We ran PBEsol+DMFT on Au₄RhSc₅ (P4/mmm) and found that its max. long-lived d moment (PM state) is 0.037 μB, its largest instantaneous d-shell moment m_inst is 1.180 μB and its mass enhancement factor is 1.014.
We ran PBEsol+DMFT on CRhY (P4₂/mmc) and found that its max. long-lived d moment (PM state) is 0.030 μB, its largest instantaneous d-shell moment m_inst is 1.267 μB and its mass enhancement factor is 1.069.
We ran PBEsol+DMFT on CaPtRuSi₂ (I-4m2) and found that its max. long-lived d moment (PM state) is 0.000 μB, its largest instantaneous d-shell moment m_inst is 1.391 μB and its mass enhancement factor is 1.047.
We ran PBEsol+DMFT on Hf4WMn5 (P4/mmm) and found that its max. long-lived d moment (PM state) is 0.727 μB, its largest instantaneous d-shell moment m_inst is 2.012 μB and its mass enhancement factor is 1.478.
When CrV2Te4 (C2/m) is calculated with PBEsol+DMFT, the max. long-lived d moment (PM state) is 3.369 μB and the largest instantaneous d-shell moment m_inst is 3.608 μB.
We ran PBEsol+DMFT on InNi₄SbSn₂ (Pmm2) and found that its max. long-lived d moment (PM state) is 0.053 μB, its largest instantaneous d-shell moment m_inst is 0.963 μB and its mass enhancement factor is 1.228.
We ran PBEsol+DMFT on AgCo₃TaTi (R3m) and found that its max. long-lived d moment (PM state) is 0.621 μB, its largest instantaneous d-shell moment m_inst is 1.655 μB and its mass enhancement factor is 1.905.
We ran PBEsol+DMFT on C₃Nb₄Ti (P6₃/mmc) (external pressure of 16 GPa) and found that its max. long-lived d moment (PM state) is 0.313 μB, its largest instantaneous d-shell moment m_inst is 1.691 μB and its mass enhancement factor is 1.151.